First-principles data

crystal & space group & system & experiment & method & result \\
\hline
LuSBr & Pmmn & - & density 5.67 g/cm³ (FeOCl type, X-ray density) & optB86b-vdW & crystal density 5.75 g/cm^3; energy above the convex hull of competing phases -13 meV per atom \\
Pd7Mo5Mg8 & P4/mmm & wavelength: 633, thickness: 10 & - & DFT-PBEsol & minimum plasma energy over polarizations 3.14 eV; plasma frequency anisotropy ωp,mid/ωp,max along the principal axes 1; reflectivity at 633 nm 66 %; −ε′/ε″ (633 nm) 0.64; CIE L* 83; a* (CIE 1976 L*a*b*) 1 \\